Simulation summary

Cd2ZnSeTe2 [I-4m2], (100) surface, 11.0 Å film / HSE06 hybrid DFT / computed minimum vertical band gap: 2.022 eV
(010)-oriented La2OS2 surface [Cmc21, No. 36], 22.9-Å-thick slab / HISS+SOC / computed minimum vertical band gap: 3.356 eV